Calculated properties

Task: estimate the r²SCAN+U result for Ac1 Ni1 O6 Ru1 (P312).
Answer: Ru 4d PDOS per atom integrated over occupied states 5.5, DOS-weighted average of E − E_VBM over occupied Ru 4d states -4.11 eV, O 2p PDOS per atom integrated over occupied states 4.7 and DOS-weighted average of E − E_VBM over occupied O 2p states -3.11 eV

Task: estimate the DFT (r2SCAN) result for Cu3 La2 Pd4 (Cmce).
Answer: resistivity–mean free path product along the worst axis 24.7 ×10⁻¹⁶ Ω m²

Q: What does DFT (r2SCAN) give for rhombohedral CuScO₂?
A: The pressure derivative of the band gap is -3.9 meV/GPa, the calculated hydrostatic deformation potential of the gap (dE_g/dlnV) is 0.56 eV, the calculated hydrostatic deformation potential of the lowest direct gap (dE/d ln V) is 0.56 eV and the modulus of hydrostatic compression is 143 GPa.

Q: What does DFT (r2SCAN) give for In3 Ni1 Rh2 (P3̄m1) (remark: metallic, and in good metals electrons carry most of the heat)?
A: The ratio of bulk modulus to shear modulus is 3.80, the longitudinal elastic wave velocity (vl) is 4.52 km s⁻¹, the shear-wave speed cs is 1.99 km s⁻¹, the average sound speed v_avg is 2.25 km s⁻¹, the Debye temperature (ΘD) is 265 K and the κ_min is 0.74 W m-1 K-1.